First-principles data

Ir4P4TeSe3 [R3] by r2SCAN => calculated VBM–CBM gap 1.4 eV
Y2IrSi [Amm2], -2% uniaxial strain along [001] by mBEEF => calculated VBM–CBM gap 0.0 eV
Hf4CuGa [I422] by LDA => calculated VBM–CBM gap 0.0 eV
Pb5SnS5Se [P3m1], +3.6% biaxial strain in the (0001) plane by TASK => calculated VBM–CBM gap 0.8 eV
TiAg5 [P4/mmm], lattice parameters set to ZrAg5 values by HISS => calculated VBM–CBM gap 0.0 eV
MgCd2Zn2S5 [Imm2] by TM => calculated VBM–CBM gap 1.8 eV
SbNbO4 [Cmc21], (001) plane strained biaxially by +0.8% by r2SCAN => calculated VBM–CBM gap 2.4 eV [experiment: unstrained SbNbO4 (Pna21): band gap = 3.1 eV (powder)]
Mg2Pb3S4Se [R3m] by r2SCAN => calculated VBM–CBM gap 1.3 eV